DFT results

Task: estimate the DFT (r2SCAN) result for Zr2MoGa2 (P4/mbm).
Answer: n(Ga 4p) per atom summed over filled states 2.4 and centre of gravity of the occupied Ga 4p states with respect to the Fermi energy -2.14 eV

Task: estimate the DFT (r2SCAN) result for ZnBa2F6 (P2_1/c).
Answer: n(Ba 5p) per atom summed over filled states 5.9, mean energy of the filled barium 5p states measured from the valence band edge -9.28 eV, n(Zn 3d) per atom summed over filled states 10, mean energy of the filled zinc 3d states measured from the valence band edge -2.84 eV, n(F 2p) per atom summed over filled states 5.8 and mean energy of the filled fluorine 2p states measured from the valence band edge -1.93 eV

Q: What does DFT (r2SCAN) give for Hg3Eu (P6_3/mmc)?
A: The n(Eu 5d) per atom summed over filled states is 2.2, the centre of gravity of the occupied Eu 5d states with respect to the Fermi energy is -2.89 eV, the n(Eu 4f) per atom summed over filled states is 6.9, the centre of gravity of the occupied Eu 4f states with respect to the Fermi energy is -0.51 eV, the n(Hg 5d) per atom summed over filled states is 9.9 and the centre of gravity of the occupied Hg 5d states with respect to the Fermi energy is -7.63 eV.

Q: What does DFT (r2SCAN) give for Ni4SrC2 (Cmmm)?
A: The n(Ni 3d) per atom summed over filled states is 8.7, the centre of gravity of the occupied Ni 3d states with respect to the Fermi energy is -2.47 eV, the n(C 2p) per atom summed over filled states is 3.6 and the centre of gravity of the occupied C 2p states with respect to the Fermi energy is -4.74 eV.